Simulation summary

Si(111)-H surface, reaction Si3H8(g) + H* → SiH3* + Si2H6(g) (exchange with a surface group; the molecule's Si atom gives one of its own H atoms to the leaving group, and takes the surface's) at a surface Si atom, 1.15 nm² surface cell
functional: r²SCAN+rVV10
remark: not checked against measurements
reactant adsorption energy (negative if bound): -0.28 eV
E_rxn (separated products vs. separated reactants): -0.24 eV
reaction energy ΔE, separated reactants → adsorbed products (before desorption): -0.48 eV
product desorption energy: 0.24 eV

fluorinated (-111)-oriented slab of monoclinic HfO2 with 18.3 × 10¹⁴ fluorine atoms per cm², ligand transfer F* + HCOOH → HCOO* + HF, which hands HCOO to a top Hf atom (originally bonded to 5 F and 3 O), 1.31 nm² surface cell
functional: rev-vdW-DF2//r²SCAN+rVV10
remark: not checked against measurements; the starting site has a lower form; the surface is metastable, as it has a lower form
reactant adsorption energy before reaction (negative means binding): -1.04 eV
reaction energy before product desorption, relative to the separated reactants: 0.25 eV
energy change of reaction at infinite separation of reactants and products, using the lowest-energy form of the surface found: -0.28 eV